Calculated properties

With PBEsol (partly with r²SCAN force constants) + T-matrix, we obtain for substitutional Ni on the Al site in wurtzite AlN (charge state -1, 2 unpaired electrons) (remark: not checked against measurements; the defect's scattering is probably a little low; a charged defect's resonance can depend on the cell's size; leaves out scattering by the defect's spin or reorientation; from a small supercell, whose images affect the defect strongly; sensitive to a small gap between the defect's levels) a lowest resonance frequency of phonon scattering from scattering phase shifts, sharp and broad resonances alike of 3.6 THz.
With r²SCAN + T-matrix, we obtain for La on In's site in zinc-blende InP [F-43m] (neutral) (remark: not checked against measurements) a lowest resonance frequency of phonon scattering from scattering phase shifts, sharp and broad resonances alike of 1.2 THz.
With HSE06 (partly with r²SCAN force constants) + T-matrix, we obtain for O in an interstitial position in zinc-blende GaAs (q = -2) (remark: not checked against measurements; the defect's scattering is probably a little low; a charged defect's resonance can depend on the cell's size) a lowest resonance frequency of phonon scattering from scattering phase shifts, sharp and broad resonances alike of 2.6 THz.
With PBEsol (partly with r²SCAN force constants) + T-matrix, we obtain for substitutional Mn on the Zn site in ZnInGaO4 [No. 160] (ordered cell, defect charge +1, 2S = 4) (remark: not checked against measurements; the defect's scattering is probably a little low; a charged defect's resonance can depend on the cell's size; leaves out scattering by the defect's spin or reorientation; the real, disordered material conducts heat much less well) a lowest resonance frequency of phonon scattering from scattering phase shifts, sharp and broad resonances alike of 2.9 THz.